First-principles data

crystal	symmetry	system	lab value	theory	result
Co6Ge6Ti	P6/mmm, No. 191	-	-	PET-OMat-S (machine-learned potential)	volume per atom 13.0 Å3/atom
alpha-F2Pb	-	(010) facet, t_film = 3.9 Å	-	DFT-PBEsol	surface energy 0.22 J m-2
B20 MnSi	P2_13, No. 198	-	a = 4.557 Å (cubic)	DFT (r2SCAN)	lattice constant a 4.557 angstrom
MoB4	Immm	(110) surface, 7.6 Å film	-	DFT (r2SCAN)	calculated bandgap energy 0.00 eV